Simulation summary

Task: estimate the r2SCAN with HSE06 band edges result for O vacancy in NdMoO4Br (P-1) (site 2i at 0.18 0.51 0.46, in the growth that favours it most).
Answer: formation energy with Fermi level at valence band top (charge +2) -1.34 eV and formation energy with Fermi level at valence band top (charge +1) 0.23 eV

Q: What does r2SCAN+rVV10 with HSE06 band edges give for Rh_i in F1 Rh1 S1 (P3m1, trigonal) (at the chemical potential limit most favorable to the defect)?
A: The formation energy with Fermi level at valence band top (charge +2) is 0.08 eV.

Task: estimate the r2SCAN with HSE06 band edges result for W_Ta in orthorhombic ZnTa2O6 (4c site (0, 0.44, 0.25), most favorable growth conditions for this defect).
Answer: formation energy with Fermi level at valence band top (charge +1) -3.28 eV, formation energy with Fermi level at valence band top (charge 0) 0.48 eV and formation energy with Fermi level at valence band top (charge -1) 5.09 eV

Q: What does r2SCAN with HSE06 band edges give for Er_Hf in monoclinic HfO2 (P21/c, monoclinic) (at the chemical potential limit most favorable to the defect)?
A: The formation energy with Fermi level at valence band top (charge +1) is 1.23 eV, the formation energy with Fermi level at valence band top (charge 0) is 1.77 eV and the formation energy with Fermi level at valence band top (charge -1) is 2.55 eV.

Task: estimate the r2SCAN with HSE06 band edges result for N_O in Hf1 O4 Zr1 (P21, monoclinic) (Wyckoff site 2a, (x, y, z) = (0.43, 0.14, 0.37), atomic chemical potentials minimizing the defect formation energy) (remark: further charges may be stable).
Answer: formation energy with Fermi level at valence band top (charge +2) -1.12 eV and formation energy with Fermi level at valence band top (charge +1) 0.56 eV

Q: What does r2SCAN+rVV10 with HSE06 band edges give for Eu on Tm's site in TmOI (P4/nmm) (in the growth that favours it most)?
A: The formation energy with Fermi level at valence band top (charge 0) is 0.84 eV.

Task: estimate the r2SCAN with HSE06 band edges result for W on Tb's site in Tb3WO6(BO3) (P63) (in the growth that favours it most).
Answer: formation energy with Fermi level at valence band top (charge +3) -7.94 eV, formation energy with Fermi level at valence band top (charge +2) -5.00 eV, formation energy with Fermi level at valence band top (charge +1) -1.24 eV, formation energy with Fermi level at valence band top (charge 0) 2.69 eV, formation energy with Fermi level at valence band top (charge -2) 11.90 eV and formation energy with Fermi level at valence band top (charge -3) 17.66 eV

Q: What does r2SCAN+rVV10 with HSE06 band edges give for Nb_W in F4 O1 W1 (I4, tetragonal) (at the chemical potential limit most favorable to the defect) (remark: further charges may be stable)?
A: The formation energy with Fermi level at valence band top (charge 0) is 2.58 eV and the formation energy with Fermi level at valence band top (charge -1) is 5.15 eV.

Q: What does r2SCAN with HSE06 band edges give for O_N in Hf3 N2 O3 (Cmcm, orthorhombic) (at the chemical potential limit most favorable to the defect) (remark: further charges may be stable)?
A: The formation energy with Fermi level at valence band top (charge +1) is -2.53 eV.

Task: estimate the r2SCAN with HSE06 band edges result for Al_Sn in F6 Sn1 Sr1 (Fm-3m, cubic) (at the chemical potential limit most favorable to the defect) (remark: further charges may be stable).
Answer: formation energy with Fermi level at valence band top (charge 0) 0.93 eV

Task: estimate the r2SCAN+rVV10 with HSE06 band edges result for Mn_Ga in Cd1 Ga1 Sb1 Se1 (R3m, rhombohedral) (at the chemical potential limit most favorable to the defect).
Answer: formation energy with Fermi level at valence band top (charge 0) 1.18 eV and formation energy with Fermi level at valence band top (charge -1) 1.38 eV

Q: What does r2SCAN+rVV10 with HSE06 band edges give for Ta_Te in O19 Ta6 Te2 (P63/m, hexagonal) (at the chemical potential limit most favorable to the defect) (remark: further charges may be stable)?
A: The formation energy with Fermi level at valence band top (charge +1) is -1.49 eV.

Task: estimate the r2SCAN with HSE06 band edges result for Cl_O in Lu3Ga5O12 garnet (at the chemical potential limit most favorable to the defect).
Answer: formation energy with Fermi level at valence band top (charge +1) -1.19 eV

Q: What does r2SCAN with HSE06 band edges give for N_W in N2 W1 (Fd-3m, cubic) (atomic chemical potentials pinned by the products of host decomposition) (remark: further charges may be stable; From another starting structure this defect rearranged the whole cell, so a lower form exists, its energies are upper limits, and its levels may be wrong)?
A: The formation energy with Fermi level at valence band top (charge +3) is 2.59 eV and the formation energy with Fermi level at valence band top (charge +2) is 3.77 eV.

Q: What does r2SCAN+rVV10 with HSE06 band edges give for As_Cu in As1 Cu1 O4 (C2/m, monoclinic) (atomic chemical potentials pinned by the products of host decomposition) (remark: further charges may be stable)?
A: The formation energy with Fermi level at valence band top (charge +2) is -0.74 eV and the formation energy with Fermi level at valence band top (charge +1) is 0.56 eV.

Task: estimate the r2SCAN with HSE06 band edges result for W_Ta in N5 Ta3 (Cmcm, orthorhombic) (at (0, 0.13, 0.56), Wyckoff 8f, μ_i from equilibrium with the crystal's decomposition phases).
Answer: formation energy with Fermi level at valence band top (charge +1) -1.03 eV and formation energy with Fermi level at valence band top (charge 0) 1.13 eV

Q: What does r2SCAN with HSE06 band edges give for Mg_i in Be1 Mg1 Se2 (I-42d, tetragonal) (at the chemical potential limit most favorable to the defect) (remark: further charges may be stable)?
A: The formation energy with Fermi level at valence band top (charge +2) is -1.30 eV, the formation energy with Fermi level at valence band top (charge +1) is 1.11 eV and the formation energy with Fermi level at valence band top (charge 0) is 3.52 eV.

Q: What does r2SCAN with HSE06 band edges give for La on Ca's site in Ca2LaNbO6 (R3) (site 3a at 0 0 0, in the growth that favours it most) (remark: further charges may be stable)?
A: The formation energy with Fermi level at valence band top (charge 0) is 1.09 eV.

Task: estimate the r2SCAN with HSE06 band edges result for Nb on Zr's site in Ca2ZrTiSi2O10 (P-1) (in the growth that favours it most) (remark: further charges may be stable).
Answer: formation energy with Fermi level at valence band top (charge +1) -3.93 eV and formation energy with Fermi level at valence band top (charge 0) 0.34 eV

Task: estimate the r2SCAN with HSE06 band edges result for V_H in H1 I1 O1 Pb1 (Pnma, orthorhombic) (atomic chemical potentials pinned by the products of host decomposition) (remark: further charges may be stable).
Answer: formation energy with Fermi level at valence band top (charge +1) 1.09 eV

Q: What does r2SCAN with HSE06 band edges give for Ba_i in Ba1 Bi2 O6 (P-31m, trigonal) (atomic chemical potentials pinned by the products of host decomposition) (remark: further charges may be stable)?
A: The formation energy with Fermi level at valence band top (charge +2) is -2.40 eV.

Task: estimate the r2SCAN with HSE06 band edges result for vanadium substituting for copper in Cu1 O1 Se1 Y1 (P4/nmm, tetragonal) (at the chemical potential limit most favorable to the defect).
Answer: formation energy with Fermi level at valence band top (charge +4) 1.46 eV and formation energy with Fermi level at valence band top (charge +2) 1.18 eV

Task: estimate the r2SCAN with HSE06 band edges result for C on N's site in K-phase YSiO2N (C2/c) (site 8f at 0.04 0.05 0.87, in the growth that favours it most) (remark: By its imaginary polar vibration the perfect crystal would distort at 0 K, and these numbers are for the undistorted form).
Answer: formation energy with Fermi level at valence band top (charge +3) -2.10 eV

Task: estimate the r2SCAN+rVV10 with HSE06 band edges result for Mn_Mg in Cl2 H6 Mg1 N2 (C2/m, monoclinic) (atomic chemical potentials pinned by the products of host decomposition) (remark: The perfect crystal gains by a distortion that a defect or a carrier set off in another calculation, so it is probably unstable at 0 K, and these numbers are for the undistorted form).
Answer: formation energy with Fermi level at valence band top (charge 0) 0.12 eV